Compound & Space group & Method & net spin moment [μB/atom] \\
\hline
La3BiO7 & Cmcm & HSE06 hybrid DFT & 0.00 \\
HgLi2SiSe4 & I-42m & r2SCAN meta-GGA & 0.00 \\